Simulation summary

CoGa(BO3)2 [R-3] was studied in r²SCAN+U, where its ΔE$_{hull}$ equals 29 meV/atom and its D$_{calc}$ equals 4.98 g/cm^3.
Within r2SCAN, MgZrO$_3$ [R3c] is found to have a highest electromechanical coupling k² in the thickness-shear mode of 3.3 %, a highest e$_{31}$,f under substrate clamping of 1.01 C m⁻² and an energy harvesting figure of merit in the optimum orientation of 6.2 GPa.